{"compound": "delafossite CuInO2", "space_group": "R-3m", "system": "+1% uniaxial strain along [0001], other dimensions held", "method": "DFT (r2SCAN)", "elastic strain energy [meV/atom]": 1.311, "σ (uniaxial, tension positive) [GPa]": 3.415}
{"compound": "Na3Li3TePo2", "space_group": "Imm2", "system": "+1.5% uniaxial strain along [001]", "method": "PBEsol+D3(BJ)", "elastic strain energy [meV/atom]": 0.555, "σ (uniaxial, tension positive) [GPa]": 0.427}
{"compound": "MgCdTe2", "space_group": "R3m", "system": "-3% uniaxial strain along [0001], other dimensions held", "method": "DFT (r2SCAN)", "elastic strain energy [meV/atom]": 6.619, "σ (uniaxial, tension positive) [GPa]": -1.968}
{"compound": "ferroelectric NbLiO3", "system": "(11-20) plane strained biaxially by +1%", "method": "DFT (PBEsol)", "elastic strain energy [meV/atom]": 1.557, "avg. in-plane stress (+ = tension) [GPa]": 2.335}
{"compound": "galena (PbS)", "space_group": "Fm-3m", "system": "(111) plane strained biaxially by -2%", "method": "PET-OMAD-S (machine-learned potential)", "elastic strain energy [meV/atom]": 3.653, "avg. in-plane stress (+ = tension) [GPa]": -1.159}
{"compound": "Sn2CdSe2Te", "space_group": "P3m1", "system": "(0001) plane strained biaxially by +3%", "method": "DFT (PBEsol)", "elastic strain energy [meV/atom]": 10.05, "avg. in-plane stress (+ = tension) [GPa]": 2.046}
{"compound": "RuB", "space_group": "P-6m2", "system": "(11-20) plane strained biaxially by +2.4%", "method": "PET-OMAD-S (machine-learned potential)", "elastic strain energy [meV/atom]": 21.41, "avg. in-plane stress (+ = tension) [GPa]": 14.23}
{"compound": "α-CaF2", "system": "strained +1.12% in shear between [001] and [110]", "method": "DFT (r2SCAN)", "elastic strain energy [meV/atom]": 0.186, "τ_shear [GPa]": 0.394}
{"compound": "Ta2Ti2GeSi", "space_group": "P4mm", "system": "+2.25% shear strain between [110] and [001]", "method": "PET-OMAD-S (machine-learned potential)", "elastic strain energy [meV/atom]": 1.467, "τ_shear [GPa]": 1.390}
{"compound": "Zn4S2SeTe", "space_group": "Pm", "system": "-1.6% [100] uniaxial strain", "method": "DFT (LDA)", "elastic strain energy [meV/atom]": 2.042, "σ (uniaxial, tension positive) [GPa]": -1.918}
{"compound": "InGa3P2Sb2", "space_group": "P-4m2", "system": "-1% biaxial strain in the (001) plane", "method": "DFT (r2SCAN)", "elastic strain energy [meV/atom]": 1.688, "avg. in-plane stress (+ = tension) [GPa]": -1.064}
{"compound": "Ag2Ga2SeSTe2", "space_group": "C2", "system": "+0.5% biaxial strain in the (001) plane", "method": "DFT (PBEsol)", "elastic strain energy [meV/atom]": 0.285, "avg. in-plane stress (+ = tension) [GPa]": 0.355}